Computed values

## hexagonal Hf₂S [P6₃/mmc, No. 194], (10-13) surface plane
r2SCAN results
surface energy per unit area: 1.5 J m⁻²

## tetragonal Pt₂Zn [I4/mmm, No. 139], (101) surface plane
PBE results
surface energy per unit area: 1.5 J m⁻²

## orthorhombic LaRhGe [Pmmn, No. 59], (001) surface plane
r²SCAN+rVV10 results
surface energy per unit area: 0.7 J m⁻²

## YMgGeCl [P3m1], (11-20) surface
r2SCAN results
surface energy per unit area: 0.9 J m⁻²

## Sc3AlN [Pm-3m], (310) surface
r2SCAN results
surface energy per unit area: 1.9 J m⁻²

## hexagonal Zr₂AlN [P6₃/mmc, No. 194], (10-11) surface plane
r²SCAN+rVV10 results
surface energy per unit area: 2.0 J m⁻²

## TlPd2Se3 [R-3m], (0001) surface
r²SCAN+rVV10 results
surface energy per unit area: 0.2 J m⁻²

## orthorhombic LuTi₂Si [Cmcm, No. 63], (010) surface plane
r2SCAN results
surface energy per unit area: 1.0 J m⁻²

## orthorhombic Ba₂IrGa [Pnma, No. 62], (100) surface plane
r2SCAN results
surface energy per unit area: 0.3 J m⁻²

## hexagonal CaMgNi [P-62m, No. 189], (10-10) surface plane, NM calculation
r2SCAN results
surface energy per unit area: 0.9 J m⁻²

## tetragonal Cs₂PdBr₄ [P4₂/mnm, No. 136], (100) surface plane
r²SCAN+rVV10 results
surface energy per unit area: 0.2 J m⁻²

## tetragonal Ir₂Be [I4/mmm, No. 139], (001) surface plane
PBE results
surface energy per unit area: 2.4 J m⁻²

## hexagonal PdWS₂ [P6₃mc, No. 186], (10-10) surface plane
r²SCAN+rVV10 results
surface energy per unit area: 1.5 J m⁻²

## hexagonal BaThAu₄ [P6/mmm, No. 191], (10-12) surface plane
r²SCAN+rVV10 results
surface energy per unit area: 1.0 J m⁻²

## hexagonal ScRh₃B₂ [P6/mmm, No. 191], (11-21) surface plane
r2SCAN results
surface energy per unit area: 1.9 J m⁻²

## cubic CaIn [Pm-3m, No. 221], (110) surface plane
r2SCAN results
surface energy per unit area: 0.7 J m⁻²

## monoclinic ZrTa₄Si₄ [P2₁, No. 4], (100) surface plane
r²SCAN+rVV10 results
surface energy per unit area: 2.1 J m⁻²

## monoclinic WSiO₅ [Cc, No. 9], (10-1) surface plane
r²SCAN+rVV10 results
remark: may be polar
surface energy per unit area: 1.7 J m⁻²

## rock-salt YO, (331) surface plane
PBE results
surface energy per unit area: 0.9 J m⁻²

## orthorhombic Zr₃Cu₄Ge₄ [Immm, No. 71], (001) surface plane
r2SCAN results
surface energy per unit area: 1.6 J m⁻²

## LaYRu3Ir [P-3m1], (10-10) surface
PBE results
surface energy per unit area: 1.7 J m⁻²

## rhombohedral AuAcO₂ [R-3m, No. 166], (01-12) surface plane
r²SCAN+rVV10 results
surface energy per unit area: 0.7 J m⁻²

## rhombohedral LaGaO3 [R-3c], (10-11) surface
r2SCAN results
surface energy per unit area: 1.5 J m⁻²

## O3-NaCoO₂ [R-3m, No. 166], (10-14) surface plane, NM calculation
r²SCAN+rVV10 results
surface energy per unit area: 1.3 J m⁻²